DFT results

compound & case & method & remark & initial-state contribution to the Ga 1s binding energy shift from the average over Ga atoms in the defect-free film [eV] & initial-state Ga 1s core-level shift (CLS) from the same atom's binding energy in the pristine structure [eV] \\
\hline
InGaZnO4 (amorphous, quench rate = 270 K/ps) & Ga atom (bonded to 4 O; 3.15 Å from the defect) at interstitial H (charge -1; as a hydroxyl; nearest metals Zn at 2.4 Å, Zn at 2.5 Å, In at 2.7 Å, In at 2.8 Å and Ga at 3.2 Å) & r2SCAN meta-GGA & not checked against measurements; a learned potential made the glass; metals trap two of the electrons, and in HSE06 such forms are almost never as stable as charge +1; without the cell's charged background, about 0.2 eV higher per unit of positive charge; with the core hole its sign may differ & -0.37 & -0.09 \\